According to HSE12s, orthorhombic ordered Mg0.25Cd0.25Zn0.25Hg0.25Te (Pmm2, No. 25) has a theoretical smallest direct gap of 1.524 eV.